LaGe [Pnma] by PET-OMAD-S (machine-learned potential) (remark: without LO-TO splitting) => highest Γ-point phonon frequency 159 cm-1
TaWMoP3 [Cm] by LDA => density of states within about 0.2 eV of the Fermi energy 0.500 states/eV per atom
ordered Ge0.25Si0.75 [Cmcm], (001) biaxial strain, ε = -0.75% by GFN1-xTB (tight binding) => average volume per atom 22 Å^3/atom
BaCdO2 [P3_121] by r2SCAN+D3(BJ) (remark: doubtful) => orientationally averaged effective hole mass (harmonic average) 4.071 m₀
Fr2ZnF5 [P4/mmm], uniaxially strained by +2% along [110], zero transverse strain by PBEsol => wavenumber of the lowest-lying optical phonon at the Brillouin zone centre (negative if imaginary) 38.32 cm-1
FeRuPt4 [Cmmm] by BEEF-vdW => total magnetic moment per atom 0.7 μB/atom
Cu2HgSnSe2Te2 [Fmm2], uniaxial strain ε = -0.5% along [010] by PBEsol => calculated band-gap energy 0.0 eV
TaNi5 [P-62m], -4.5% uniaxial strain along [0001] by WC (remark: doubtful: the average over energy may be far from the value at the Fermi level itself, and can even change the other way) => density of states within about 0.2 eV of the Fermi energy 0.745 states/eV per atom
BaPbSn2F8 [Imm2] by r²SCAN => orientationally averaged effective hole mass (harmonic average) 2.172 m₀, VRH shear modulus G 13.06 GPa, Hill Young's modulus EH 35.11 GPa, frequency of the highest optical mode at Γ in the computed cell 374.8 cm-1, ν_VRH 0.345, longitudinal wave speed cL in a polycrystal 3.157 km s⁻¹
PtNi3O6 [R3], +1% biaxial strain in the (0001) plane by LDA+U => maximum local spin moment 1.635 μB
Co4P4SeS3 [R3] by PBEsol (remark: without LO-TO splitting) => highest Γ-point phonon frequency 456 cm-1
MgPt3O6 [Cmmm] by PBEsol => Debye temperature derived from elastic moduli 400.3 K
4H-SnS2 by evGW0@r2SCAN => calculated minimum vertical band gap 2.678 eV [experimental value: SnS2 (CdI2 type (C6), P-3m1): smallest direct gap 2.88 eV (direct transition, optical absorption)]
LiK2AlCl6 [Fm-3m] by SevenNet-0 (machine-learned potential) => longitudinal wave speed cL in a polycrystal 4.479 km s⁻¹, transverse sound velocity vt of the polycrystalline aggregate 2.460 km s⁻¹, Debye temperature derived from elastic moduli 282.2 K
InAuSn [F-43m] by r²SCAN => average volume per atom 24 Å^3/atom
TlBiSTe [R3m] by HSE06 => calculated band-gap energy 1.0 eV
Al3GaS4Se2 [Cm] by HSE06 => calculated band-gap energy 3.6 eV
VMnIrNi [Pmmm], uniaxial strain ε = -2% along [100] by PBEsol+SOC (remark: doubtful) => density of states within about 0.2 eV of the Fermi energy 0.930 states/eV per atom, maximum local spin moment 2.413 μB, maximum absolute site-resolved orbital moment m_orb 0.034 μB
SrLi2GeS2Se2 [C2] by SevenNet-l3i5 (machine-learned potential) => average volume per atom 23 Å^3/atom
NbV3O10 [Pm] by rVV10 (remark: doubtful) => electron effective mass 1.73 m₀
WNi3Cu2 [P4/mmm] by r²SCAN => enthalpy of formation 0.1 eV/atom
Mg4Sn3GeAs8 [P1] by PET-OMAD-S (machine-learned potential) => incompressibility 49 GPa
orthorhombic LaScO3 [Pnma], +1.6% equibiaxial strain in (001), other strain components zero by r²SCAN => mean distance to the closest neighbouring atom 2.177 Å, distance from scandium to the closest atom in its first coordination shell 2.114 Å, first-shell Sc bond distance (max.) 2.142 Å
MgZnHgO3 [P2/m], uniaxial strain ε = -1% along [001] by PBEsol => average volume per atom 12 Å^3/atom